First-principles data

r2SCAN run on amorphous oxide with a metal composition of In:Ga:Zn = 3:1:2, O atom (bonded to 1 In and 3 Zn; 3.84 Å from the defect) at an O vacancy (charge +2; the missing O was bonded to 1 In, 1 Ga and 2 Zn; nearest metals Zn at 2.0 Å, Zn at 2.3 Å, In at 2.6 Å, Ga at 2.6 Å and In at 3.3 Å) (remark: such values missed their lab check; a learned potential made the glass; the sign means little, as η is near 1) finished: ¹⁷O QCC (C_Q) = 2.07 MHz, asymmetry parameter of the nuclear quadrupole interaction = 0.93